First-principles data

## ottemannite Sn2S3 [Pnma]
HSE06 + spin-orbit coupling results
undoped Seebeck coefficient (a, 600 K): 655 μV/K
undoped Seebeck coefficient (a, 900 K): 428 μV/K
undoped Seebeck coefficient (b, 600 K): -415 μV/K
undoped Seebeck coefficient (b, 900 K): -281 μV/K
undoped Seebeck coefficient (c, 600 K): -884 μV/K
undoped Seebeck coefficient (c, 900 K): -640 μV/K

## BaLaAuTe2S [Cmcm]
r2SCAN + spin-orbit coupling results
remark: The undoped crystal's own electrons and holes change the coefficient by 10 μV/K or more up to 10¹⁸ per cm³ at 900 K, and the second set's often at heavier doping and lower temperature too. Those values hang on the gap, and on giving electrons and holes the same relaxation time. r2SCAN usually makes a gap too narrow
undoped Seebeck coefficient (600 K): -120 μV/K
undoped Seebeck coefficient (900 K): -116 μV/K

## MnTiO3-II, at 600 K
r2SCAN+U results
lattice thermal conductivity (a): 4.0 W/(m K)
lattice thermal conductivity (b): 4.0 W/(m K)
lattice thermal conductivity (c): 3.8 W/(m K)

## Sr2MnWO6 [P2_1/c], at 300 K
r2SCAN+U results
frequency below which heat is carried in 100 nm grains (50%): 64 cm-1
frequency below which heat is carried in 100 nm grains (90%): 337 cm-1

## BaIrO4 [P-1]
r2SCAN results
volume: 16 Å³/atom

## CuSiAsS [R3m]
r2SCAN results
mean electronic permittivity: 10.30

## BiAlTeO6 [P312], electrons
r2SCAN + spin-orbit coupling results
highest power factor over relaxation time (with a coefficient of at least 100 microvolt per K, 300 K): 4.7 ×10¹⁰ W/(m K² s)

## SrGa2Te4 [I422], holes
HSE06 + spin-orbit coupling results
Seebeck coefficient at 300 K (doping 1e+18 per cm³): 414 μV/K
Seebeck coefficient at 300 K (doping 1e+19 per cm³): 225 μV/K
Seebeck coefficient at 300 K (doping 1e+20 per cm³): 85 μV/K
Seebeck coefficient at 300 K (doping 1e+21 per cm³): 44 μV/K

## NaPO3NH3 [P6_3], electrons
r2SCAN + spin-orbit coupling results
Seebeck coefficient at 900 K (doping 1e+18 per cm³): -549 μV/K
Seebeck coefficient at 900 K (doping 1e+19 per cm³): -352 μV/K
Seebeck coefficient at 900 K (doping 1e+20 per cm³): -168 μV/K

## Ca3WO6 [R-3], at 600 K
r2SCAN results
lattice thermal conductivity within one 100 nm grain (a): 2.7 W/(m K)
lattice thermal conductivity within one 100 nm grain (b): 2.7 W/(m K)
lattice thermal conductivity within one 100 nm grain (c): 2.4 W/(m K)

## La2Zr2O7 [Cmc2_1]
r2SCAN results
powder d: 0.75 pm/V
largest d with pump and harmonic polarised alike: 1.14 pm/V
Miller ratio: 0.019 pm/V

## ZnRhF6 [P-31c]
r2SCAN results
rms displacement at 298 K (Zn, c): 0.097 Å
rms displacement at 298 K (Zn, perpendicular to c): 0.105 Å
rms displacement at 298 K (Rh, c): 0.080 Å
rms displacement at 298 K (Rh, perpendicular to c): 0.087 Å
rms displacement at 298 K (F, c): 0.120 Å
rms displacement at 298 K (F, perpendicular to c): 0.117 Å

## Mg2SiO4 [P-3m1]
r2SCAN results
rms displacement along one axis at 0 K (Mg): 0.051 Å
rms displacement along one axis at 0 K (Si): 0.040 Å
rms displacement along one axis at 0 K (O): 0.052 Å

## CaTi5O11 [Pnma]
r2SCAN results
strongest Raman line: 520 cm-1
strongest Raman line percent of area: 18
strongest Raman line efficiency: 1300 ×10⁻⁹ per cm per sr
total Raman efficiency: 7300 ×10⁻⁹ per cm per sr
mean electronic permittivity: 5.25

## GaSi3C3N [Pm]
r2SCAN results
remark: signs depend on the cell's orientation
piezoelectric strain coefficient (d31): -0.1 pC/N
piezoelectric strain coefficient (d32): 0.2 pC/N
piezoelectric strain coefficient (d33): -0.5 pC/N
piezoelectric strain coefficient (d35): -0.7 pC/N

## Ni4Ge3Si [P21/m]
PBEsol results
phonon energy below which half of the resistivity at 77 K lies: 15 meV

## TiRhAs [F-43m]
r2SCAN results
powder d: 34.3 pm/V
largest d with pump and harmonic polarised alike: 46.9 pm/V
refractive index: 4.119
Miller ratio: 0.008 pm/V

## AgPd2S3 [P-3m1], at 300 K
r2SCAN results
lattice thermal conductivity within one 100 nm grain (a): 1.8 W/(m K)
lattice thermal conductivity within one 100 nm grain (b): 1.8 W/(m K)
lattice thermal conductivity within one 100 nm grain (c): 0.63 W/(m K)

## Pb2PdCl6 [P2_1/c], electrons
r2SCAN + spin-orbit coupling results
remark: The undoped crystal's own electrons and holes change the coefficient by 10 μV/K or more up to 10¹⁸ per cm³ at 900 K, and the second set's often at heavier doping and lower temperature too. Those values hang on the gap, and on giving electrons and holes the same relaxation time. r2SCAN usually makes a gap too narrow. HSE06 gives these bands a gap of 2.83 eV; The electrons are so heavy that they may hop rather than move in bands, which the calculation assumes
highest power factor over relaxation time (300 K): 11 ×10¹⁰ W/(m K² s)
highest power factor over relaxation time (600 K): 8.5 ×10¹⁰ W/(m K² s)
highest power factor over relaxation time (900 K): 6.3 ×10¹⁰ W/(m K² s)

## double perovskite Ca2InNbO6, electrons
r2SCAN + spin-orbit coupling results
highest power factor over relaxation time (with a coefficient of at least 100 microvolt per K, 300 K): 8.4 ×10¹⁰ W/(m K² s)

## MgSb2S4 [C2/m]
r2SCAN+rVV10 results
remark: without LO-TO splitting
highest zone-center phonon: 336 cm-1

## arsenopyrite-type RuSbS
r2SCAN + spin-orbit coupling results
remark: The undoped crystal's own electrons and holes change the coefficient by 10 μV/K or more up to 10¹⁹ per cm³ at 900 K, and the second set's often at heavier doping and lower temperature too. Those values hang on the gap, and on giving electrons and holes the same relaxation time. r2SCAN usually makes a gap too narrow. HSE06 gives these bands a gap of 1.49 eV
undoped Seebeck coefficient with scattering by density of states (600 K): 108 μV/K
undoped Seebeck coefficient with scattering by density of states (900 K): 36 μV/K

## CaSc2O4 [Cmcm], electrons
r2SCAN + spin-orbit coupling results
highest power factor over relaxation time (300 K): 4.7 ×10¹⁰ W/(m K² s)
highest power factor over relaxation time (600 K): 13 ×10¹⁰ W/(m K² s)
highest power factor over relaxation time (900 K): 23 ×10¹⁰ W/(m K² s)

## MgGa2Te4 [I-4]
HSE06 + spin-orbit coupling results
undoped Seebeck coefficient (a, 900 K): -190 μV/K
undoped Seebeck coefficient (c, 900 K): -110 μV/K